Simulation summary

harmonic transition-state theory on r²SCAN+rVV10//rev-vdW-DF2 predicts that the reaction HI* → H* + I* on Ru(0001) precovered with 1.3 hfac per nm² (1.59 nm² cell, hfac: hexafluoroacetylacetonate) (remark: the same calculation in rev-vdW-DF2 missed its lab check on clean surfaces' barriers; any barrier to entering the layer is left out; the saddle is mainly another motion than the bond's breaking) has a log10 of the reactive sticking coefficient at 300 °C, neglecting site blocking by the layer of 0.0.
harmonic transition-state theory on optB88-vdW//rev-vdW-DF2 predicts that the reaction MoOCl4* → MoCl4* + O* on Mo(110) precovered with 10.7 CO per nm² (1.12 nm² cell) (remark: the same calculation in rev-vdW-DF2 missed its lab check on clean surfaces' barriers; the layer rearranges into a higher form than its reference, and a lower one may exist; any barrier to entering the layer is left out; only an estimate, as no saddle converged) has a log10 of the reactive sticking coefficient at 300 °C, neglecting site blocking by the layer of -4.3.